amorphous phase of CaMgSi₂O₆, reaction Mg-O + NH3 → Mg-NH2 + H-O of one molecule with one Mg-O bond, min. found across such bonds by r2SCAN on r2SCAN+rVV10 geometries (remark: the same calculation in r2SCAN+rVV10 missed its lab check on reaction energies; a learned potential made the glass; the search is unsure in glasses with a metal; the attacked bond doesn't fully break) -> ΔrE relative to the infinitely separated molecule and glass, negative if exoergic 0.47 eV
Si(100)-(2×1) surface with every surface dimer terminated by one F per atom, etch step F(g) → F (on its neighbour Si), with the surface's Si-Si parted (the first reaction of F• near the Si-Si back bond of (*Ge)(*Si)SiF2; once the site has reacted with 1 F2; Ge in place of one of the site's Si neighbours), surface unit cell of 1.18 nm² by HSE06-D3(BJ)//r2SCAN+rVV10 with a ωB97M-V cluster correction (remark: not checked against measurements) -> reaction energy referenced to the separated reactants -3.00 eV
indium phosphide (InP), Ni dopant on an In site (Ni_In), charge state -1, 2 unpaired electrons, free-carrier scattering neglected, defect concentration 1 × 10²⁰ cm⁻³ by r2SCAN + T-matrix and Boltzmann transport (remark: this method missed its lab check on dopants that give free carriers; the defect's scattering is probably a little low; leaves out scattering by the defect's spin or reorientation) -> average rate of phonon scattering by defects at 0.5 THz from bond-stiffness changes alone 0.49 ns⁻¹, average rate of phonon scattering by defects at 1 THz from bond-stiffness changes alone 32 ns⁻¹, average rate of phonon scattering by defects at 1.5 THz from bond-stiffness changes alone 83 ns⁻¹, average rate of phonon scattering by defects at 2 THz from bond-stiffness changes alone 45 ns⁻¹, average rate of phonon scattering by defects at 3 THz from bond-stiffness changes alone 23 ns⁻¹
antiparallel bilayer of CdI2-type ZnBr2 on SnS2 in AbC CbA stacking, bottom-up stacking notation, uppercase anions, strained into a commensurate 1×1 cell by optB86b-vdW (remark: not checked against measurements) -> ΔV (top vacuum − bottom vacuum) 25.2 mV